DFT results

DFT (r2SCAN) gives Li3Lu6Ag3Mg20S32 [R32] (temperature: 300) a lattice thermal conductivity along c at 300 K by the Boltzmann equation in r2SCAN of 1.52 W/(m K).